Computed values

CaNi4Au8 (I4/mmm, tetragonal) was studied in r2SCAN, where its formation energy equals -0.16 eV per atom.

Sr2Mg3Zn2 (C2/m, monoclinic) was studied in r2SCAN, where its formation energy equals -0.15 eV per atom.

Within r2SCAN+rVV10, KZnInBr4 (P2_1/m, monoclinic) is found to have a formation energy of -1.22 eV per atom.

NiPtCm2O6 (P2_1/c, monoclinic) was studied in r2SCAN+U, where its formation energy equals -2.34 eV per atom.

Within r2SCAN, PdTa4S8 (P6_3/mmc, hexagonal) is found to have a formation energy of -1.13 eV per atom.

Within r2SCAN, LaTa6Sn6 (P6/mmm, hexagonal) is found to have a formation energy of -0.23 eV per atom.

La2Ir2Cu (Immm, orthorhombic) was studied in r2SCAN, where its formation energy equals -0.62 eV per atom.

K4PaNp3S8 (R-3m, rhombohedral) was studied in r2SCAN+rVV10, where its formation energy equals -1.89 eV per atom.